Within PBEsol, the (112̄0) Au2 Ca1 Sr1 Zn2 surface (space group P3̄m1) (thickness t = 9.0 Å) is found to have an E_surf of 0.85 J/m².

the (010) Ni1 Sc6 Zn5 surface (space group Cmmm) (thickness t = 6.9 Å) was studied in r2SCAN+rVV10, where its E_surf equals 1.67 J/m².

Within DD-r2SCANH, sodium incorporated on the calcium sublattice (NaCa) in calcium pyroniobate (space group C2/m) (on 1 of 6 sublattice sites) is found to have a calculated largest gap near E_F of 5.437 eV, a calculated energy gap between occupied and unoccupied states of 1.009 eV, a net μ_spin per cell of 1 μB and a maximum spin magnetic moment on a single atom of 0.327 μB. As measured, undoped Ca2Nb2O7 (phase not stated) has a band gap of 4.3 eV (powder).

Within r2SCAN+D3(BJ), the (100) Ga2 In1 La1 Pt1 surface (space group P4/nmm) (thickness t = 8.8 Å) is found to have an E_surf of 1.30 J/m².

Within vdW-DF2, the (100) Mn1 Ni5 surface (space group Cmmm) (thickness t = 3.5 Å) (remark: doubtful: it includes the strain energy of another functional's geometry) is found to have an E_surf of 1.69 J/m².

Within PBEsol, a neutral iridium antisite on the rhodium site (IrRh) (next to 2 Fe, 8 Ir and 2 Rh) in Fe2 Ir5 Rh5 (space group P1̄) (supercell size: 36 atoms) (remark: not the ground state) is found to have a mean radial displacement of the defect's first coordination shell (positive outward) of -0.002 Å and a maximum change in position of a host atom of 0.006 Å.

Within HSEsol, Al2 Ti1 V1 (space group P4/mmm) is found to have a calculated band-gap energy of 0.00 eV.

the (101̄1) Ge1 Mn3 surface (space group P6₃/mmc) (thickness t = 12.0 Å) was studied in PET-OMat-S (machine-learned potential), where its E_surf equals 1.93 J/m².

Germanium incorporated on the indium sublattice (GeIn) in Al1 In2 Te4 (space group I4̄2m) (on 1 of 8 sublattice sites) was studied in AM05 (remark: doubtful: it includes the strain energy of another functional's geometry), where its substitutional energy equals 0.58 eV.

Within r2SCAN, the (100) Al1 In4 P3 Sb2 surface (space group I4̄m2) (thickness t = 8.6 Å) is found to have an electron affinity of 3.84 eV.

the (111) Pu1 Rh3 surface (space group Pm3̄m) (thickness t = 11.4 Å) was studied in HSE06, where its calculated band-gap energy equals 0.00 eV. Experiment gives bulk Pu1 Rh3 (AuCu3 type, Pm-3m) a band gap of 0 eV (metallic, no gap).

Ti substituting for Ca in Ca2CoC (space group I-42d) (1 in 12) was studied in r2SCAN, where its electronic density of states near the Fermi level (within about 0.4 eV) equals 0.600 states/eV per atom.